First-principles data

a film of tetragonal InGaSb₂(001) [zincblende (100)] on tetragonal Sr₂TiO₄(001) was studied in r²SCAN+rVV10, where its work of separation equals 0.79 J/m², its shortest distance across equals 1.90 Å and its interface dipole equals 2.84 eV.